Within LAK on r2SCAN geometries, SnO2 (tetragonal, P42/mnm) with 2.08% Se occupancy of the O site (1.1×10²¹ cm⁻³) (periodic array of neutral dopants, at the undoped r2SCAN lattice, site symmetry m, no spin-orbit coupling) (remark: not checked against measurements; another form is close in energy, and other methods may prefer it) is found to have a calculated mean energy of the second-lowest impurity band in the gap (above the valence band edge) of 0.65 eV, a calculated bottom of the second-lowest impurity band in the gap (above the valence band edge) of 0.63 eV, a calculated top of the second-lowest impurity band in the gap (above the valence band edge) of 0.68 eV, a filling of the second-lowest impurity band in the gap of 100 %, a share on Se of the second-lowest impurity band in the gap of 45 % and a share on Se's neighbors of the second-lowest impurity band in the gap of 5 %.
3C-SiC (F-43m) with Sn on 3.12% of the C sites (1.5×10²¹ cm⁻³) (periodic array of neutral dopants, at the undoped r2SCAN lattice, no spin-orbit coupling) was studied in TASK on r2SCAN geometries (remark: not checked against measurements; the valence band edge is ill-defined), where its calculated mean energy of the second-lowest impurity band in the gap (above the valence band edge) equals 0.91 eV, its calculated bottom of the second-lowest impurity band in the gap (above the valence band edge) equals 0.77 eV, its calculated top of the second-lowest impurity band in the gap (above the valence band edge) equals 1.11 eV, its filling of the second-lowest impurity band in the gap equals 100 %, its share on Sn of the second-lowest impurity band in the gap equals 32 % and its share on Sn's neighbors of the second-lowest impurity band in the gap equals 19 %.
cubic SiC (3C, F-43m) with 6.25% of the carbon atoms replaced by bismuth (3.0×10²¹ cm⁻³) (periodic array of neutral dopants, at the undoped r2SCAN lattice, no spin-orbit coupling) was studied in LAK on r2SCAN geometries (remark: not checked against measurements; the valence band edge is ill-defined), where its calculated mean energy of the second-lowest impurity band in the gap (above the valence band edge) equals 0.51 eV, its calculated bottom of the second-lowest impurity band in the gap (above the valence band edge) equals 0.12 eV, its calculated top of the second-lowest impurity band in the gap (above the valence band edge) equals 0.92 eV, its filling of the second-lowest impurity band in the gap equals 100 %, its share on Bi of the second-lowest impurity band in the gap equals 31 % and its share on Bi's neighbors of the second-lowest impurity band in the gap equals 16 %.
cubic SiC (3C, F-43m) with 3.7% of the carbon atoms replaced by tin (1.8×10²¹ cm⁻³) (periodic array of neutral dopants, at the undoped r2SCAN lattice, no spin-orbit coupling) was studied in TASK on r2SCAN geometries (remark: not checked against measurements; the valence band edge is ill-defined), where its calculated mean energy of the second-lowest impurity band in the gap (above the valence band edge) equals 1.17 eV, its calculated bottom of the second-lowest impurity band in the gap (above the valence band edge) equals 0.76 eV, its calculated top of the second-lowest impurity band in the gap (above the valence band edge) equals 1.58 eV, its filling of the second-lowest impurity band in the gap equals 100 %, its share on Sn of the second-lowest impurity band in the gap equals 34 % and its share on Sn's neighbors of the second-lowest impurity band in the gap equals 20 %.
Within LAK on r2SCAN geometries, β-Ga2O3 (space group C2/m) doped with 1.6×10²¹ cm⁻³ Se (2.78% substitution on the O sublattice) (periodic array of neutral dopants, site beside 3 Ga (1 of them tetrahedral), at the undoped r2SCAN lattice, no spin-orbit coupling) (remark: not checked against measurements) is found to have a calculated mean energy of the second-lowest impurity band in the gap (above the valence band edge) of 0.78 eV, a calculated bottom of the second-lowest impurity band in the gap (above the valence band edge) of 0.61 eV, a calculated top of the second-lowest impurity band in the gap (above the valence band edge) of 0.89 eV, a filling of the second-lowest impurity band in the gap of 100 %, a share on Se of the second-lowest impurity band in the gap of 36 % and a share on Se's neighbors of the second-lowest impurity band in the gap of 8 %.
Within TASK on r2SCAN geometries, P63mc 4H-SiC with 2.78% Te occupancy of the C sublattice (1.3×10²¹ cm⁻³) (periodic array of neutral dopants, site beside 4 Si (hexagonal), at the undoped r2SCAN lattice, site symmetry m, no spin-orbit coupling) (remark: not checked against measurements; another form is close in energy, and other methods may prefer it; the valence band edge is ill-defined) is found to have a calculated mean energy of the second-lowest impurity band in the gap (above the valence band edge) of 2.10 eV, a calculated bottom of the second-lowest impurity band in the gap (above the valence band edge) of 1.82 eV, a calculated top of the second-lowest impurity band in the gap (above the valence band edge) of 2.35 eV, a filling of the second-lowest impurity band in the gap of 100 %, a share on Te of the second-lowest impurity band in the gap of 6 % and a share on Te's neighbors of the second-lowest impurity band in the gap of 23 %.
Within LAK on r2SCAN geometries, selenium-doped R3m InGaZnO4 with a dopant concentration of 3.1×10²¹ cm⁻³ (6.25% of the oxygen sites) (crystal with Ga and Zn in separate layers, periodic array of neutral dopants, site beside 1 Ga and 3 Zn, at the undoped r2SCAN lattice, site symmetry 3m, no spin-orbit coupling) (remark: not checked against measurements; another form is close in energy, and other methods may prefer it; the valence band edge is ill-defined) is found to have a calculated mean energy of the second-lowest impurity band in the gap (above the valence band edge) of 0.44 eV, a calculated bottom of the second-lowest impurity band in the gap (above the valence band edge) of 0.19 eV, a calculated top of the second-lowest impurity band in the gap (above the valence band edge) of 0.65 eV, a filling of the second-lowest impurity band in the gap of 100 %, a share on Se of the second-lowest impurity band in the gap of 33 % and a share on Se's neighbors of the second-lowest impurity band in the gap of 27 %.